First-principles data

alpha-Si3N4 [P31c] / SevenNet-0 (machine-learned potential) / formation energy: -1.15 eV per atom; vs measured: formation enthalpy = -850.9 kJ/mol (α)
CuNi4Co3 [P3m1], -1% (10-10) biaxial strain / EAM (force field) / volume: 11.0 Å³ per atom
perovskite AlSc3N, constrained to the Sc3InN lattice / DFT-LDA / density of states within about 0.2 eV of the Fermi level: 0.453 states/eV per atom / shear modulus (Hill average): 90.15 GPa / Young's modulus (Hill average): 213.0 GPa / elastic constant C11: 237.2 GPa / elastic constant C12: 48.58 GPa / elastic constant C44: 87.47 GPa; vs measured: unstrained AlSc3N (cubic, Pm-3m): Young's modulus = 249 GPa
Sn2Ni3Au3 [P-6m2] / MACE-MPA-0 (machine-learned potential) / formation energy: 0.01 eV per atom
Ti5ZrN4O6 [Cm], +1% (001) biaxial strain / DFT (PBEsol) / calculated band gap: 1.59 eV
SnHfPb2O6 [P4/mmm] / r2SCAN meta-GGA / volume: 13.8 Å³ per atom
ReMoS4, nanosheet, in-plane uniaxial ε = -0.5%, ⊥ shortest lattice translation / MS2 / calculated band gap: 0.00 eV
Hf4C3Si [P63/mmc] / DFT (PBEsol) / lowest optical phonon at the zone centre (negative if imaginary): 43.19 cm⁻¹